formula, case, theory, remark, stable charge across the gap of amorphous In2O3 [e]
O vacancy with added F near the amorphous HfO2/amorphous In2O3 interface, "depth in a-In2O3 = 2.4 Å, relative to interface 1", hybrid DFT (HSE06), one site in one model; shallow levels aren't counted, 1